Computed values

- aminated (001) surface of monoclinic HfO2 with 3.8 bridging NH2 and 3.8 bridging OH groups per nm², surface Hf atom (bonded to 5 O and N, and to F of the adsorbate; 1.2 Å below the adsorbate-free surface's top heavy atom; one of 2 alike) beside reacted MoF6 (split into F5Mo (on O) and F (on Hf)), adsorption density 0.95 nm⁻²: r²SCAN ΔSCF on r²SCAN+rVV10 geometries (remark: its lab check passed, but had no case like this; the surface is metastable, as it has a lower form; other products may be lower; less sure for a transition metal in a compound) core-level Hf 4f7/2 binding-energy shift (relative to the substrate's own line) -0.14 eV, initial-state part of the Hf 4f7/2 shift (relative to the substrate's own line) -0.28 eV, final-state (screening) part of the Hf 4f7/2 shift (relative to the substrate's own line) 0.14 eV